Calculated properties

SnHgSe2 (No. 160), 2D slab, thickness of 3 layers by HSE06 (remark: doubtful: the run may have ended in a false, metastable or unconverged electronic or spin state) => computed band gap 0.33 eV
MgIn2SnO6 (R3) by HSE06 => V/N 11.9 Å3/atom
Cd2Zn3S5 (Cm) by r2SCAN+D3(BJ) => V/N 21.4 Å3/atom
(010)-oriented ordered Mg0.5Zn0.5S surface (No. 62), d_slab = 9.1 Å by PBEsol => electron affinity 3.47 eV
TaPt2S3Se3 (P3m1) by r2SCAN+D3(BJ) => unit cell dimension a 3.564 Å, c-axis length 16.83 Å
Ga6AlP4As3 (No. 44), neutral As-on-Ga antisite defect (site 2 of 6), 28-atom supercell, referenced to the pure elements by PBEsol => defect formation enthalpy ΔHf 2.27 eV
(11-20)-oriented SrPdNiZn surface (No. 160), d_slab = 6.4 Å by r2SCAN => surface energy γ 1.12 J/m²
La9In3C2 (No. 164), neutral N at an interstitial site, periodic cell with 28 atoms by OFR2 => DOS within ~0.4 eV of EF 0.698 states/eV per atom
VWO4 (No. 109) by PBEsol => V/N 10.4 Å3/atom
(100)-oriented In2TiO3 surface (No. 62), d_slab = 6.0 Å by PBEsol => computed band gap 1.46 eV
ordered MgIn0.8Ga0.2 (No. 123), neutral In vacancy (site 2 of 2), 40-atom supercell, referenced to the pure elements by PET-OMat-S (machine-learned potential) (remark: doubtful: it relaxed to a cell whose proportions differ from the given one's by over 8%) => defect formation enthalpy ΔHf 0.73 eV
ZrP2O6F2 (No. 164), 2D slab, 1-layer-thick film by vdW-DF2 => cleavage energy Ecl 0.45 J/m²
Ag15In4Bi (P4/mmm), neutral Ag vacancy (site 3 of 6), 40-atom cell, from the pure elements by r2SCAN => defect formation enthalpy ΔHf 0.60 eV
CsRbH2Br4 (I422) by PBEsol => average ε∞ 2.880, n∞ (orientational average) 1.697, double refraction (ne − no) -0.166
L12 MnPt3 (Pm-3m), Bi substituting for Mn, 1 in 8 by PET-OMat-S (machine-learned potential) => substitution energy E_sub 1.50 eV
Cs3Ag3As2 (No. 166) by r2SCAN+D3(BJ) (remark: doubtful: it includes the strain energy of another functional's geometry) => ΔEf -0.42 eV atom⁻¹
FeRh4 (I4/mmm), (101) surface, 7.9 Å film by PBEsol (remark: not the ground state) => vacuum work function 4.59 eV
Cr2Ag2SbS6 (No. 12), vanadium replacing Cr, 1/6 substitution by HSE06 => computed gap between the highest occupied and lowest unoccupied levels 0.491 eV, M_tot per cell 14 μ_B, maximum site-projected spin moment 2.886 μ_B
(110)-oriented HgGeSe surface (No. 31), d_slab = 9.9 Å by LDA => electron affinity 4.50 eV
ordered Al0.5In0.5O (No. 107) by PBEsol => incompressibility 110 GPa
In3Ga3Al2Sb8 (No. 8), Pb replacing Ga (site 1 of 3), 1/9 substitution by PBEsol (remark: doubtful) => substitution energy E_sub 0.79 eV
wolframite-type InTaO4, Lu replacing Ta, 1/4 substitution by SCAN+rVV10 => M_tot per cell 2 μ_B, maximum site-projected spin moment 0.593 μ_B
θ-Al2Cu (No. 140), Ta replacing Cu, x_Ta = 25% by LDA => DOS within ~0.4 eV of EF 0.410 states/eV per atom
CaMg2PAs (No. 156), neutral Ca self-interstitial, 30-atom supercell, referenced to the pure elements by BEEF-vdW (remark: doubtful: it includes the strain energy of another functional's geometry) => defect formation enthalpy ΔHf 2.52 eV
ordered BaSe1.5S0.5 (No. 1), P replacing Se (site 2 of 3), 1/18 substitution by r2SCAN+D4 (remark: doubtful: it includes the strain energy of another functional's geometry) => substitution energy E_sub 1.33 eV
(010)-oriented Ga3Al2P4Sb surface (No. 44), d_slab = 4.0 Å by HISS => electron affinity 3.42 eV
hexagonal perovskite Ba5Nb4O15, In replacing Nb (3-fold site), 1/4 substitution by SevenNet-l3i5 (machine-learned potential) => substitution energy E_sub 7.81 eV
Cd5Zn2S6Se (No. 160), neutral Zn vacancy (next to 1 S and 3 Se), periodic cell with 42 atoms by r2SCAN => mean outward NN displacement Δr around the defect -0.050 Å, maximum displacement of a host atom from its unrelaxed position 0.182 Å
Cd4HgS4Te (Cm) by PET-MAD-S 1.6 (machine-learned potential) => ΔEf -0.66 eV atom⁻¹
Nb4W2Si3Ge (Amm2) by LDA => DOS within ~0.4 eV of EF 0.590 states/eV per atom, excess enthalpy over a mechanical mixture of P4/mbm Nb2WSi2 and P4/mbm Nb2WGe2 0.587 meV atom⁻¹
BaPt4B4 (No. 87), Al replacing B, 1/12 substitution by rev-vdW-DF2 => DOS within ~0.4 eV of EF 0.262 states/eV per atom
GaAl2Sb3 (No. 3), Si replacing Al (site 1 of 3), 1/8 substitution by r2SCAN => unit cell dimension a 6.199 Å, b 6.195 Å, c-axis length 9.672 Å, avg. dopant–NN distance (4 neighbors) 2.644 Å, relative change in volume per atom 0.227 %